DFT results

Within DFT-r2SCAN, Sc2Si (P4/nmm) (remark: metallic, and in good metals electrons carry most of the heat) is found to have an electronic thermal conductivity by Wiedemann Franz at 300 K of 12 W/(m K), a bulk over shear modulus of 1.43, a longitudinal sound speed of 7.15 km/s, a transverse sound speed of 4.30 km/s, a mean sound speed of 4.76 km/s, a Debye temperature of 519 K and a minimum lattice thermal conductivity of 1.2 W/(m K). Within DFT-r2SCAN, Ga4RhZr (Cmcm, orthorhombic) is found to have a nearest neighbours (Rh–Ga) of 2.41 Å, a nearest neighbours (Ga–Ga) of 2.67 Å and a nearest neighbours (Zr–Ga) of 2.72 Å. Within DFT-r2SCAN, ScHf3Cu2 (P4mm) is found to have a cohesive energy with spin-orbit coupling of 5.09 eV/atom. Ni2FeCr (P4/mmm, tetragonal) was studied in DFT-r2SCAN, where its plasma frequency equals 3.36 eV, its rms Fermi velocity equals 3.25 ×10⁵ m/s, its resistivity times mean free path equals 17.6 ×10⁻¹⁶ Ω m², its lowest plasma frequency equals 3.25 eV, its highest plasma frequency equals 3.59 eV and its resistivity times mean free path along best axis equals 14.9 ×10⁻¹⁶ Ω m². FeNb4P (P4/mcc, tetragonal) was studied in DFT-r2SCAN, where its permittivity at 633 nm (ε1) equals 4.4 and its permittivity at 633 nm (ε2) equals 31. CoRb2Br2F2 (C2/m, monoclinic) was studied in r²SCAN+U+rVV10, where its mean spins with what they induce (Co) equals 3 μB. Within DFT-r2SCAN, MnPt8 (Immm) is found to have a shear modulus of 78.5 GPa, a Young's modulus of 213 GPa, a Poisson ratio of 0.36, a density of 19.7 g/cm³, a hydrostatic bulk modulus of 251 GPa and a universal anisotropy index of 0.35. Within DFT-r2SCAN, Al2GaZn (P4/mmm, tetragonal) is found to have an interband ε2 (0.5 eV) of 89, an interband ε2 (0.75 eV) of 47, an interband ε2 (1 eV) of 22, an interband ε2 (1.25 eV) of 23, an interband ε2 (1.5 eV) of 36 and an interband ε2 (2 eV) of 35. Within r²SCAN+rVV10 shifted to the HSE06 gap, C6H8N2O6 (C2/c, monoclinic) is found to have an onset of direct absorption at 1 per μm of 4.63 eV, a computed onset above band gap of 0.03 eV, an onset of direct absorption at 10 per μm of 4.94 eV, a direct absorption at 589 nm of 0.00 per μm and an efficiency of an ideal solar cell 0.5 μm thick by direct absorption of 0.0 %. Within DFT-r2SCAN, GeRuS (Pmn21, orthorhombic) is found to have an elastic constant (C44) of 131 GPa, an elastic constant (C55) of 131 GPa and an elastic constant (C66) of 74.0 GPa. Cs2Au2TiTe4 (C222) was studied in DFT-r2SCAN, where its r2SCAN gap without the coupling equals 0.96 eV. Within DFT-r2SCAN, NiCaH3 (Pm-3m, cubic) is found to have an interband ε2 (3 eV) of 4.9 and an interband ε2 (5 eV) of 3.6. Within r²SCAN+rVV10, Sb4As2Se3 (C2/m, monoclinic) is found to have an elastic constant (C46) of -0.9 GPa. Within DFT-r2SCAN, InCu2Pt8 (C2/m, monoclinic) is found to have a computed band gap of 0.00 eV. Within r²SCAN+rVV10, Rb2HfSeS2 (Cmcm) is found to have a formation energy of -1.70 eV/atom. GaInIrSr (R3m, rhombohedral) was studied in DFT-r2SCAN, where its formation energy equals -0.52 eV/atom.